Computed values

MgTaO (space group Cm, no. 8) by PET-MAD, harmonic, on a structure that the potential relaxed and DFT didn't → wavenumber of the lowest-lying q = 0 optical phonon computed with an ML potential (negative for an unstable mode) 7 cm^-1, highest zone-centre mode wavenumber from an ML force field neglecting LO/TO splitting 751 cm^-1, minimum phonon frequency over cell-doubling q-points with a machine-learned interatomic potential (negative values denote imaginary frequencies) 3 cm^-1, MLIP minimum phonon frequency ω$_{min}$ (negative if imaginary, otherwise 0) 0 cm^-1, MLIP maximum phonon frequency 751 cm^-1, first moment of the normalised phonon DOS from a machine-learned potential 305 cm^-1
ZnMoF$_5$ (space group I-4, no. 82) by r²SCAN+U → site magnetic moment (max.) 1.75 Bohr magnetons, saturation magnetic polarisation J$_s$ 0.00 T, E(lowest non-FM order) − E(FM) -29.9 meV per magnetic atom
RbCd$_2$MnO$_4$(OH)$_4$ (space group P-1, no. 2) by HSE06 → computed E$_g$ 1.51 eV
RuNb$_2$O$_6$ (space group P2$_1$2$_1$2, no. 18) by r2SCAN → ρ 6.39 g/cm^3, formation energy with respect to competing phases 30 meV per atom, atomisation energy per atom 6.44 eV/atom
Ca2Fe2O5 (space group P-3m1) by r²SCAN+U → ρ 3.93 g/cm^3; vs experiment: Ca2Fe2O5 (orthorhombic, Pnma): density = 4026 kg/m³ (X-ray density)
NaCuMn$_3$Se$_4$ (space group P-43m, no. 215) by r2SCAN → ρ 4.31 g/cm^3, formation energy with respect to competing phases 41 meV per atom, atomisation energy per atom 3.61 eV/atom
SrCaAu$_2$As$_2$ (space group P-62m, no. 189) by r²SCAN+rVV10 → magnetic moment 0.00 Bohr magnetons per atom
SrMn3HfN5 (space group Cmcm) by r2SCAN → magnetic moment 0.00 Bohr magnetons per atom